compound, symmetry, system, theory, remark, result
Pb3Hg3SeTeS4, Cm, -, r²SCAN, -, formation energy -0.3 eV per atom
MoCoGa(110) slab, I4mm, 13.7 Å thick film, vdW-DF2, doubtful: it includes the strain energy of another functional's geometry, surface energy 1.3 J/m²
BaPtZnIn(11-20) slab, R3m, 6.7 Å thick film, HSE06, -, theoretical band gap 0.0 eV
La2Pt3PdSn2, P3m1, "neutral Pd-site vacancy (VPd), periodic cell with 32 atoms", TASK, -, density of states within about 0.4 eV of the Fermi level 0.529 states/eV per atom
1T-TiTe2, P-3m1, "V substituting for Ti, 1 in 9", mBEEF, -, density of states within about 0.4 eV of the Fermi level 0.421 states/eV per atom; spin polarisation near the Fermi level 20.73 %; net spin moment of the cell 2.312 μB; largest spin moment on one atom 2.134 μB
TaNb2CrN2(100) slab, P4/nmm, 6.1 Å thick film, HSE06, doubtful: it includes the strain energy of another functional's geometry, surface energy 3.0 J/m²
Mg5Zn4Al4, P-1, "neutral antisite Zn on the Mg sublattice (ZnMg) (4-fold site), periodic cell with 26 atoms", SOGGA, -, density of states within about 0.4 eV of the Fermi level 0.391 states/eV per atom
Sr3Cu2AgZn3, P-62c, -, PET-OMat-S (machine-learned potential), -, formation energy -0.1 eV per atom